First-principles data

We ran DFT (r2SCAN) on Mg on Ga's site next to Te on As's site in zinc-blende GaAs [F-43m] (charge 0) (remark: such values missed their lab check; one k-point can split like atoms by about 0.3 eV) and found that its initial-state As 3d core-level shift (CLS) in binding energy vs. pristine bulk, mean over 3 atoms 3.2 Å from the defect centre is -0.53 eV and its initial-state As 3d core-level shift (CLS) in binding energy vs. pristine bulk, mean over 3 atoms 5.2 Å from the defect centre is 0.10 eV.